Ge in place of one Mo atom 1.7 Å below the Si-terminated hexagonal MoSi2(10-11) surface, Ge relaxes off the site by rev-vdW-DF2 -> Ge height above the topmost atoms of the clean surface 0.19 angstrom, Ge offset from the lattice site 2.08 angstrom, Ge–Si NN distance 2.48 angstrom, Ge–Mo NN distance 2.72 angstrom, QTAIM charge of Ge 0.08 e, maximum host-atom displacement 0.30 angstrom
one Ge atom filling a monovacancy 2.1 Å beneath the Cu(111) surface by rev-vdW-DF2 -> Ge height above the topmost atoms of the clean surface -2.06 angstrom, Ge offset from the lattice site 0.00 angstrom, Ge–Cu NN distance 2.57 angstrom, QTAIM charge of Ge 0.06 e, maximum host-atom displacement 0.06 angstrom